Computed values

LAK on r2SCAN geometries predicts that an In atom (bonded to 6 O; 3.30 Å from the defect) at an O vacancy holding one H (charge -1; as H on metal; the missing O was bonded to 2 In and 1 Zn; nearest metals Zn at 1.8 Å, In at 2.1 Å, In at 2.3 Å, In at 3.3 Å and In at 3.4 Å) in amorphous InGaZnO_x (In/Ga/Zn molar ratio 2/1/3) (remark: such values missed their lab check, which had only other elements; a learned potential made the glass; metals trap two of the electrons, and in HSE06 such forms are almost never as stable as charge +1; includes a lasting rearrangement of the glass) has a quadrupole coupling C_Q of ¹¹⁵In of -227 MHz.
BEEF-vdW on rev-vdW-DF2 geometries predicts that an ordered monolayer of the amine C4H11N (R-NH2 → RNH2*, R = butyl) on clean molybdenum (110) surface (areal density 4.09 nm⁻², 2-molecule supercell) (remark: this kind of calculation missed its lab check; such changes were mostly too negative) has a change in work function on coating of -2.44 eV.
ωB97M-V/C-PCM//B3LYP-D4 with no outer waters and a literature proton hydration energy gives the aqueous equilibrium [Sn(C2H3N3)(H2O)3]²⁺ ⇌ [Sn(C2H3N3)(OH)(H2O)2]⁺ + H⁺ (ligand, in any protonation state: 1,2,4-triazole) (remark: the same calculation in ωB97M-V/SMD missed its lab check) a pKa at 25 °C of -6.8.
TASK on r2SCAN geometries gives F-43m InAs containing 6.6×10²⁰ cm⁻³ of C_As defects (3.7% of As sites) (neutral dopants in a periodic supercell, lattice constants fixed at the undoped r2SCAN+rVV10 values, without SOC) (remark: not checked against measurements) a Fermi level below the valence band edge of 0.197 eV and a Fermi level below the conduction band edge of 0.722 eV.
DFT-r2SCAN predicts that Cu on In's site in bixbyite In2O3 (Ia-3) (on the In site with 6 O neighbours at a mean 2.18 Å, net spin 2 μB at charge 0 and 1 μB at charge -1, in a metastable form at charge -1) (remark: one charge would lose its carrier to a band) has a mass-weighted displacement ΔQ between the charge states (0/-1) of 2.38 amu^½ Å and a largest displacement of an atom between the charge states (0/-1) of 0.28 Å.
r2SCAN+rVV10 gives the band of the Si-H stretch of SiH bonded to three Si (4 modes per cell) on Si(100)-(2×1), with one OH and one H on each dimer, and every OH on the same side of the row (1.2 nm² cell) a harmonic wavenumber (intensity-weighted mean) of 2152 cm-1, an anharmonic wavenumber (Morse estimate) of 2070 cm-1 and a harmonic wavenumber with D in place of H of 1548 cm-1.
PBE0-D3(BJ)//ωB97X-D3(BJ) predicts that the gas-phase dissociative electron attachment e⁻ + AlMe2(GeH3) → AlMe(GeH3)⁻ + CH3 (remark: not checked against measurements) has a thermochemical threshold energy at 0 K of 1.94 eV.
r2SCAN on r2SCAN+rVV10 geometries predicts that intact adsorbed 1,3-dimethylimidazol-2-ylidene on amorphous SiO₂ with 4.1 OH groups/nm² (surface coverage 0.69 nm⁻²) (remark: one small patch, and a learned potential made the glass; the surface is metastable, as it has a lower form; at best metastable, as a reacted form is lower) has a shift of the vacuum level by the adsorbate (relative to the adsorbate-free surface) of -1.25 eV.
HSE06 on r2SCAN geometries predicts that an O atom (bonded to 1 In, 1 Ga and 1 Zn at 1.85 to 2.08 Å) in InGaZnO₄ (amorphous, low density, 4.75 g/cm³) (pristine, quenched model 4) (remark: such values missed their lab check; a learned potential made the glass) has a quadrupole coupling C_Q of ¹⁷O of 5.50 MHz.
DFT-HSE06 gives Al on N's site in wurtzite AlN (P63mc) (charge -1, spin 1/2, about Cs symmetry, nucleus: N with 4 Al at 1.84 to 1.90 Å, 3.21 Å from the atom with the most spin, mean of 2 alike) a principal ¹⁴N hyperfine value (smallest in size) of 2.94 MHz, a principal ¹⁴N hyperfine value (middle in size) of 2.98 MHz, a principal ¹⁴N hyperfine value (largest in size) of 4.88 MHz and a core-polarization part of the isotropic ¹⁴N hyperfine coupling of -0.49 MHz.
harmonic transition-state theory on RPBE//rev-vdW-DF2 gives the reaction Ti(N(CH3)2)2Cl* + AlH(CH3)2Cl* → TiH(N(CH3)2)2Cl* + Al(CH3)2Cl* on Al-terminated Al3Ti(110) (remark: only an estimate, as no saddle converged) a log10 of the forward rate constant in s⁻¹ (200 °C, per site at unit coverages) of 4.8, a log10 of the forward rate constant in s⁻¹ (300 °C, per site at unit coverages) of 6.0 and a log10 of the forward rate constant in s⁻¹ (400 °C, per site at unit coverages) of 7.0.
DFT-HSE06 gives vacant O site in amorphous In–Ga oxide (In:Ga = 1:1) (O site with 2 In + 1 Ga neighbours, averaged over 4 sites) (remark: a learned potential made the glass; not checked against measurements; the RPA puts such levels lower in energy; some of its traps are shallow in r2SCAN, and may ionise in a larger cell) a transition level below conduction band (+2/0) of 0.27 eV, a transition level below conduction band (+2/0, after any downhill hop at each charge) of 0.23 eV and a transition level below conduction band (+2/0, with both charges kept at one site) of 0.27 eV.
ωB97M-V//ωB97X-D3(BJ) gives the gas-phase electron-impact dissociative ionization e + Fe(NO)₂ → Fe(NO)⁺ + NO + 2e (remark: not checked against measurements; spin-contaminated) a thermochemical threshold energy at 0 K of 9.45 eV.
ωB97M-V//ωB97X-D3(BJ) gives the gas-phase electron-impact dissociative ionization e + MgH(OH) → MgH⁺ + OH + 2e (remark: not checked against measurements) a thermochemical threshold energy at 0 K of 11.63 eV.
harmonic transition-state theory on RPBE//rev-vdW-DF2 predicts that the surface reaction Al(C₂H₅)₃* + TiBr₄* → Al(C₂H₅)₃Br* + TiBr₃* on the Al-terminated γ-TiAl(110) surface (remark: may include the slab's own magnetism; the saddle is only one stage's, and another may be higher; DFT didn't follow the whole path) has a log10 of the backward rate constant in s⁻¹ (300 °C, per site at unit coverages) of 7.9.
r2SCAN+rVV10 gives hydroxylated wurtzite ZnO(0001) with 5.6 bridging OH per nm², after replacing 3.7 OH per nm² by Cl (periodic surface cell, 1.08 nm² in area) (remark: the polar slab has an unscreened field) a number of broken back bonds in the cell of 0.0.